First-principles data

At the MS2 level, GeSi₃ (Cc) (+3% [100] uniaxial strain) shows a mean atomic volume of 19.0 A^3/atom.
At the PBE0 level, BrCl (Cmcm) (-0.5% equibiaxial strain in (100)) shows a computed bandgap energy of 3.97 eV.
At the optB88-vdW level, InCs₂P (Amm2) shows a mean atomic volume of 40.9 A^3/atom.
According to GGA-PBEsol, NbGaO₄ (F-43m) has a lowest zone-center optical phonon frequency (negative if imaginary) of 24.90 1/cm, an average high-frequency dielectric constant of 2.443, a zero-frequency electronic refractive index (directional average) of 1.563 and a birefringence Δn (ne − no) of 0.000.
According to GGA-PBEsol, Al₂AgCo₂ (Cm) has a mean atomic volume of 13.1 A^3/atom.
At the r²SCAN level, InAu₂Ag (P4/mmm) shows a mean atomic volume of 18.4 A^3/atom.
According to MACE-MPA-0 (machine-learned potential), ZnCuMn₃Hf (R3m) has a Hill-averaged shear modulus GH of 54.31 GPa, a Hill-averaged Young's modulus of 143.6 GPa, a highest Γ-point phonon frequency of the simulation cell of 278.7 1/cm, an excess enthalpy over a mechanical mixture of F-43m HfCu₄Zn and F-43m HfMn₄Zn of 64.18 meV/atom, an isotropic Poisson ratio (VRH) of 0.322 and a longitudinal sound velocity vl (polycrystalline) of 4.612 km s⁻¹.
At the HSE level, ferroelectric TaLiO₃ (R3c) (-0.8% equibiaxial strain in (10-10)) shows a computed lowest direct bandgap of 5.467 eV. When unstrained TaLiO3 (R3c) is measured, the smallest direct gap is 4.9 eV (298 K).
At the r²SCAN level, AlIn₂Hf₃ (P4/mmm) shows a theoretical density of 10.74 g/cc, an average nearest-neighbor distance of 3.004 Å, a cell parameter a of 3.074 Å, a c lattice constant of 12.96 Å and a ⟨dNN⟩ (Hf site, 12-fold coordination) of 3.068 Å.
According to RS-DDH, YHBrI (P6₃mc) has a computed lowest direct bandgap of 4.791 eV.
At the r²SCAN level, GaAlY₂N₄ (C2/m) shows a ⟨dNN⟩ (Y site, 6-fold coordination) of 2.356 Å.
At the AK13 level, V₂CaBa₂O₈ (R-3m) (remark: doubtful) shows a harmonic mean of the directional hole effective masses of 2.773 m_0.
At the HSE level, In₂Ca₂O₅ (I-42m) shows a computed bandgap energy of 2.78 eV.
According to PET-MAD-S 1.6 (machine-learned potential), TaIrGe (F-43m) (+1% biaxial strain in the (110) plane) has an energy relative to the unstrained structure of 3.731 meV/atom and an average in-plane normal stress (+ tensile, − compressive) of 3.220 GPa.
According to r²SCAN, Pt₂Te (P6₃/mmc) (+3% [1-100] uniaxial strain) has a lowest zone-center optical phonon frequency (negative if imaginary) of 47.98 1/cm.
According to rigid-ion Morse (force field), NiMgO₂ (I4₁/amd) (-1% equibiaxial strain in (001)) (remark: not the ground state; without LO-TO splitting) has a highest Γ-point phonon frequency of 664 1/cm.